## Np₃ZnTl₂O₁₂ [#12]
r2SCAN results
net spin moment (with spin-orbit coupling): 0.88 μB per formula unit